compound & space group & case & method & remark & result \\
\hline
CrCu2O5 & C2/m & - & r2SCAN+U & the magnetic order is undecided & net magnetic moment μ 0.00 μB per atom \\
Li2VPO4F2 & Pna21 & - & r2SCAN+U & - & ρ 3.16 g/cm³; ΔE vs. competing phases 25 meV atom⁻¹ \\
Ca5Ni9 & R3m & - & r²SCAN & - & formation energy from the elements -0.09 eV per atom \\
TiGe2N4 & P21/m & no spin & r²SCAN & - & ρ 4.58 g/cm³; cohesive energy E_c 5.10 eV per atom \\
CdHoLiP2 & P2/m & - & r²SCAN & - & ρ 5.73 g/cm³; ΔE vs. competing phases 52 meV atom⁻¹ \\
ZrTi2Nb2N5 & R-3m & - & r²SCAN & - & formation energy from the elements -1.64 eV per atom \\
NbCrO5 & P1 & - & r2SCAN+U+rVV10 & the magnetic order is undecided & largest atom-resolved magnetic moment 2.29 μB; saturation magnetization 0.00 T; energy gain of the FM state over the most stable alternative spin configuration -1 meV per magnetic atom \\
In2MgSr2N4 & C2/m & - & r²SCAN & - & cell volume per atom 16.3 Å³ per atom \\